Simulation summary

Crystal; Symmetry; Method; Enthalpy of formation [eV atom⁻¹]
TiTaF7; Pnnm; r²SCAN+U+rVV10; -3.42
Ru40MoSi39; I4/m; r2SCAN; -0.62
ZrAs2Se5; C2; r²SCAN+rVV10; -0.62
Y2Sr3Sb4; P-3m1; r2SCAN; -1.11
ReRu; P-6m2; r2SCAN; -0.08
SiAs2Se5; P-1; r²SCAN+rVV10; -0.23
Ir3Cr2Ti; P2/c; r2SCAN; -0.48
TiYLaO5; Pnma; r2SCAN; -3.70